Computed values

## Al4Sb3As (P-43m), interstitial Cr, an ordered alloy
r2SCAN+rVV10 with HSE06 band edges results
remark: a lower state may be missing; spin-orbit coupling matters here, and is left out; less sure for a partly filled d or f shell; a charge may not be stable
transition level above valence band (+2/+1): 0.24 eV
transition level below conduction band (+2/+1): 1.19 eV

## sapphire (alumina), sulfur replacing oxygen (SO)
HSE results
remark: the host's gap may be too narrow
transition level above valence band (+4/0): 2.04 eV
transition level below conduction band (+4/0): 6.08 eV

## wurtzite AlN (P63mc), S on N's site, net spin 0 μB at charge +1 and 1 μB at charge 0
HISS results
remark: this method missed its lab check
transition level above valence band (+1/0): 5.88 eV
transition level below conduction band (+1/0): 0.74 eV

## Aurivillius-phase strontium bismuth tantalate (Cmc2₁), nitrogen interstitial (Nᵢ)
G0W0 from r2SCAN + r2SCAN relaxation energies results
remark: a lower state may be missing; an unsure finite-size correction; the host's gap is unsure; not converged with the cell's size; not checked against measurements
transition level above valence band (+5/+3): 1.41 eV

## 3C-silicon carbide (F-43m), manganese replacing silicon (MnSi), net magnetization 3 μB (q = 0), 4 μB (q = -1)
HISS results
remark: this method missed its lab check
transition level above valence band (0/-1): 1.73 eV
transition level below conduction band (0/-1): 1.02 eV

## Al₇InN₈ (Cm), rhenium replacing indium (ReIn), alloy with ordered site occupancies
G0W0 from r2SCAN + r2SCAN relaxation energies results
remark: spin-orbit coupling matters here, and is left out; less sure for a partly filled d or f shell; a charge may not be stable; an unsure finite-size correction; the host's gap may be too narrow; not converged with the cell's size; not checked against measurements
transition level above valence band (+4/+3): 0.25 eV

## alpha-quartz silica (P3₂21), pair made of an oxygen self-interstitial and phosphorus replacing silicon (Oᵢ–P_Si), total magnetization (μB): 1 for q = 0, 0 for q = -1, metastable minimum for q = 0
DD-r2SCAN results
transition level above valence band (0/-1): 4.65 eV
transition level below conduction band (0/-1): 5.93 eV

## macedonite (O3PbTi), K substitutional on Ti
G0W0 from r2SCAN + r2SCAN relaxation energies results
remark: the host's gap is unsure; the carriers probably lie mostly on the host's atoms; not converged with the cell's size; not checked against measurements
transition level above valence band (-1/-3): 0.59 eV

## tetragonal barium titanate, nickel replacing titanium (NiTi)
r2SCAN with HSE06 band edges results
remark: the perfect host is probably unstable at 0 K; less sure for a partly filled d or f shell; a lower state may be missing; the host's gap is unsure; this method missed its lab check
transition level above valence band (+2/0): 0.41 eV
transition level below conduction band (+2/0): 2.90 eV

## YAG (Y3Al5O12) (Ia-3d), Se on O's site
r2SCAN with HSE06 band edges results
remark: an unsure finite-size correction; the host's gap may be too narrow
transition level above valence band (+4/+2): 1.88 eV
transition level below conduction band (+4/+2): 4.37 eV

## hafnium oxide (Pca2₁), lanthanum replacing hafnium (LaHf), total magnetization (μB): 2 for q = +1, 1 for q = 0, metastable minimum for q = 0
HSE results
remark: the same atoms are lower as another defect; the host itself traps this carrier about as well
transition level above valence band (+1/0): 0.62 eV
transition level below conduction band (+1/0): 5.47 eV

## β-yttrium fluoride, phosphorus interstitial (Pᵢ)
HSE results
remark: a lower state may be missing; an unsure finite-size correction; the host's gap may be too narrow; this method missed its lab check
transition level above valence band (+5/+3): 3.78 eV
transition level below conduction band (+5/+3): 6.45 eV